Simulation summary

Compound & Space group & System & Method & Frequency below which heat is carried in 100 nm grains (50%) [cm-1] & Frequency below which heat is carried in 100 nm grains (90%) [cm-1] \\
\hline
WLa3O6Cl3 & #176 & T/K = 300 & r2SCAN & 67 & 352 \\